1. Sc4InGaON5 [Cm], far pair: HSE calculated HOMO-LUMO gap 0.000 eV
2. Pt5SiBi [P4/mmm], neutral Bi(Pt) defect (11-fold site), 28-atom cell, from the pure elements: HSE (remark: doubtful: it includes the strain energy of another functional's geometry) energy of formation 2.28 eV
3. ordered HfAs0.5P0.5 [R3m], Zr(Hf) defect (site 2 of 2), 1 in 26: GGA-PBEsol DOS within ~0.4 eV of EF 0.192 states/eV per atom
4. CdZn₅S₃Se₃ [Cm], boron-on-zinc substitution (site 3 of 5), 1/15 substitution: PBEsol+D3(BJ) calculated largest energy gap near the Fermi level 1.528 eV, calculated HOMO-LUMO gap 0.000 eV
5. La5TlSe3S [Cm]: PET-MAD-S 1.6 (machine-learned potential) modulus of rigidity (Hill average) 31.41 GPa, VRH Young's modulus 81.53 GPa, max. Γ phonon freq. (computed cell) 217.8 1/cm, excess enthalpy over a mechanical mixture of I4/m La5TlSe4 and I4/m La5TlS4 3.761 meV/atom, polycrystalline Poisson's ratio ν (Hill average) 0.298, vL (polycrystal) 4.030 km/s
6. Rb2CuAuI4Br2 [Fmmm]: r²SCAN formation energy from the elements -0.99 eV per atom
7. Y5SnSe4 [I4/m], (100) slab, 18.3 Å film: DFT-LDA (remark: doubtful) DOS within ~0.2 eV of EF 0.387 states/eV per atom
8. VMo2C2 [R-3m], (11-20) slab, 7.4 Å film: HSE DOS within ~0.2 eV of EF 0.459 states/eV per atom